Simulation summary

When the reaction C3H9Si* + H2 → C3H10Si + H* at a full inhibitor layer of (dimethylamino)trimethylsilane (bound by SiMe3(NMe2) + H* → SiC3H9* + C2H7N; 2.8 per nm²) on amorphous SiO2 surface with an OH density of 4.1 nm⁻² (1.45 nm² cell, gas at 10 Pa) is calculated with transition-state theory on optB88-vdW//r²SCAN+rVV10 (remark: r2SCAN+rVV10 missed its lab check on layers' densities and losses; one patch of a glass that a learned potential made; the slab has a lower form), the Arrhenius activation energy of the reaction from the adsorbed state (250 °C) is 2.45 eV, the log10 of the rate constant of the reaction from the adsorbed state in s⁻¹ (250 °C) is -14.6, the log10 of the reverse rate constant in s⁻¹ (250 °C) is -3.0, the log10 of the rate constant of desorption of the gaseous product in s⁻¹ (250 °C) is 11.6 and the log10 of the reaction probability per collision (250 °C) is -26.2.

When the reaction HfCl4 → HfCl3* + Cl* at a full inhibitor layer of trimethylamine (bound by NMe3 → C3H8N* + ½ H2; 3.2 per nm²) on bare (0001) face of ruthenium (1.57 nm² cell, gas at 10 Pa) is calculated with transition-state theory on r²SCAN+rVV10 (remark: not checked against measurements; from a constrained structure, not a true saddle; the inhibitors move aside, over an unknown barrier; the top may be a constrained point on the way into the layer; with estimated vibrations), the Arrhenius activation energy of the reaction from the adsorbed state (250 °C) is 0.14 eV, the log10 of the prefactor of the reaction from the adsorbed state in s⁻¹ (250 °C) is 12.1, the log10 of the rate constant of the reaction from the adsorbed state in s⁻¹ (250 °C) is 10.7, the log10 of the reverse rate constant in s⁻¹ (250 °C) is -4.3 and the log10 of the reaction probability per collision (250 °C) is -2.5.

When the reaction [C4H10O3Si]H* + HfCp(NMe2)3 → [C4H10O3Si]Hf(C5H5)(NMe2)2* + HNMe2 (HfCp(NMe2)3 = (cyclopentadienyl)tris(dimethylamido)hafnium) at a full inhibitor layer of butyltrihydroxysilane (bound by Si(nBu)(OH)3 + OH* → SiC4H11O3* + H2O; 4.2 per nm²) on amorphous HfO2 surface with an OH density of 6.7 nm⁻² (1.19 nm² cell, gas at 10 Pa) is calculated with transition-state theory on rev-vdW-DF2//r²SCAN+rVV10 (remark: not checked against measurements; from a constrained structure, not a true saddle; one patch of a glass that a learned potential made; the reference layer relaxed to a lower form; with estimated vibrations), the Arrhenius activation energy of the reaction from the adsorbed state (250 °C) is 0.67 eV, the log10 of the rate constant of the reaction from the adsorbed state in s⁻¹ (250 °C) is 1.6 and the log10 of the reaction probability per collision (250 °C) is -12.2.

When the reaction Hf(NEtMe)4 → C12H31HfN4* + H* (by C-H scission; Hf(NEtMe)4 = tetrakis(ethylmethylamido)hafnium) at a full inhibitor layer of aniline (bound by aniline → C6H6N* + ½ H2; 2.0 per nm²) on bare (110) face of tungsten (1.48 nm² cell, gas at 10 Pa) is calculated with transition-state theory on rev-vdW-DF2//r²SCAN+rVV10 (remark: not checked against measurements; an unconfirmed saddle; with estimated vibrations), the Arrhenius activation energy of the reaction from the adsorbed state (250 °C) is 0.32 eV, the log10 of the rate constant of the reaction from the adsorbed state in s⁻¹ (250 °C) is 6.3, the log10 of the reverse rate constant in s⁻¹ (250 °C) is 6.3 and the log10 of the reaction probability per collision (250 °C) is -5.7.

We ran transition-state theory on HSE06-D3(BJ)//r²SCAN+rVV10 on the reaction [C2H3O2]* + WCl5 → Cl* + [C2H3O2]WCl4 at a full inhibitor layer of acetic acid (bound by AcOH + NH2* → C2H3O2* + NH3; 4.3 per nm²) on amorphous Si3N4 with 4.3 NH2 and 4.3 NH per nm² (1.16 nm² cell, gas at 10 Pa) (remark: not checked against measurements; its edge-sharing tetrahedra may be unusually reactive; one patch of a glass that a learned potential made; the slab has a lower form; with estimated vibrations) and found that its Arrhenius activation energy of the reaction from the adsorbed state (400 °C) is 1.33 eV, its log10 of the rate constant of the reaction from the adsorbed state in s⁻¹ (400 °C) is 3.2 and its log10 of the reaction probability per collision (400 °C) is -7.1.

When the reaction O-H* + MoCl5 → O-MoCl4* + HCl at a full inhibitor layer of 3-hexyne (bound by hexyne + H* → C6H11*; 2.7 per nm²), less one molecule per cell, on a-MoO3 with 4.1 OH/nm² (Mo native oxide model) (1.46 nm² cell, gas at 10 Pa) is calculated with transition-state theory on r²SCAN+rVV10 (remark: not checked against measurements; from a constrained structure, not a true saddle; one patch of a glass that a learned potential made; the constraint may raise the top; the products lie above the transition state; with estimated vibrations), the Arrhenius activation energy of the reaction from the adsorbed state (400 °C) is 0.51 eV, the log10 of the prefactor of the reaction from the adsorbed state in s⁻¹ (400 °C) is 14.7, the log10 of the rate constant of the reaction from the adsorbed state in s⁻¹ (400 °C) is 10.9 and the log10 of the reaction probability per collision (400 °C) is -1.7.

We ran transition-state theory on rev-vdW-DF2//r²SCAN+rVV10 on the reaction [C4H9O3P]H* + MoCl5 → [C4H9O3P]MoCl4* + HCl at a full inhibitor layer of butylphosphonic acid (bound by BuPO3H2 + OH* → PC4H10O3* + H2O; 5.4 per nm²) on amorphous Al2O3 with 7.2 OH per nm² (1.11 nm² cell, gas at 10 Pa) (remark: not checked against measurements; from a constrained structure, not a true saddle; one patch of a glass that a learned potential made; the reference layer relaxed to a lower form; the slab has a lower form; the true top may be higher; with estimated vibrations) and found that its Arrhenius activation energy of the reaction from the adsorbed state (400 °C) is 1.64 eV, its log10 of the rate constant of the reaction from the adsorbed state in s⁻¹ (400 °C) is -2.0 and its log10 of the reaction probability per collision (400 °C) is -16.1.

We ran transition-state theory on HSE06-D3(BJ)//r²SCAN+rVV10 on the reaction [C2H3O2]* + Ru(tmm)(CO)3 → [C2H3O2]Ru(tmm)(CO)2* + CO (Ru(tmm)(CO)3 = tricarbonyl(trimethylenemethane)ruthenium) at a full inhibitor layer of acetic acid (bound by AcOH + OH* → C2H3O2* + H2O; 5.6 per nm²), less one molecule per cell, on Cu2O(100) model of the Cu native oxide, with 5.6 bridging OH sites per nm² (1.43 nm² cell, gas at 10 Pa) (remark: not checked against measurements; an unconfirmed saddle; with estimated vibrations) and found that its Arrhenius activation energy of the reaction from the adsorbed state (250 °C) is 2.17 eV, its log10 of the rate constant of the reaction from the adsorbed state in s⁻¹ (250 °C) is -8.5, its log10 of the reverse rate constant in s⁻¹ (250 °C) is 6.6 and its log10 of the reaction probability per collision (250 °C) is -20.3.

When the reaction SiMe3(NEt2) → C7H18NSi* + H* (by C-H scission; SiMe3(NEt2) = (diethylamino)trimethylsilane) on bare (111) face of copper (0.88 nm² cell, gas at 10 Pa) is calculated with transition-state theory on optB88-vdW//r²SCAN+rVV10 (remark: r2SCAN+rVV10 missed its lab check on sticking probabilities), the Arrhenius activation energy of the reaction from the adsorbed state (250 °C) is 0.61 eV, the log10 of the rate constant of the reaction from the adsorbed state in s⁻¹ (250 °C) is 6.9, the log10 of the reverse rate constant in s⁻¹ (250 °C) is 12.5 and the log10 of the reaction probability per collision (250 °C) is -3.0.